| formula | symmetry | case | expt. | theory | remark | result |
|---|---|---|---|---|---|---|
| M-type lutetium tantalate | C2/c | - | - | PBEsol | - | hole mass (harmonic mean over directions) 1.788 m_e |
| MnPd4 | I4/m | - | - | HSE06 | not the ground state | density of states within about 0.2 eV of the Fermi level 0.390 states/eV per atom; spin polarisation near the Fermi level -55.68 %; largest spin moment on one atom 4.457 μB |
| YVO4 | I41/amd | Ru substituting for V, 1 in 6 | undoped YVO4 (I41/amd): band gap = 3.8 eV | PBEsol | - | calculated widest gap near the Fermi level 1.679 eV; calculated gap between filled and empty levels 0.000 eV |
| hafnium trisulfide (HfS3) | P2_1/m | In dopant on a S site (site 1 of 3), doped with 4.17% indium | - | RS-DDH | doubtful | net spin moment of the cell 1 μB |
| Hf5C4N | I4/m | (110) slab, film 10.3 angstroms in thickness | - | HSE03 | doubtful: it includes the strain energy of another functional's geometry | surface energy 3.0 J/m2 |
| GaAl5As4Sb2 | P2 | - | - | LDA | doubtful: it includes the strain energy of another functional's geometry | energy of formation -0.3 eV/atom |
| Sc3Ga3Al2N8 | P-4 | - | - | AM05 | - | calculated widest gap near the Fermi level 2.830 eV; calculated gap between filled and empty levels 2.830 eV |
| In2AlAs3 | Cm | Ge dopant on an Al site, sublattice concentration 1/5 | - | r2SCAN | - | lattice constant a 7.326 Å; lattice constant b 12.70 Å; lattice constant c 4.222 Å; mean distance from the doped site to its 4 nearest neighbours 2.516 Å; change in volume per atom 1.272 % |